DFT results

Task: estimate the r2SCAN+rVV10 result for F/Al(100) with 3.1 F atoms nm⁻² adsorbed on the originally clean surface (surface area of 1.27 nm² per cell) (remark: a rebuilt layer, which a real surface needn't reach; from a provisional projection).
Answer: average back-bond ICOHP to Al before surface modification (bonds that stay intact, surface Al that receives 1 added F) -1.99 eV and mean ICOHP of the intact Al–Al back bonds after modification, for surface Al bonded to 1 added F -2.10 eV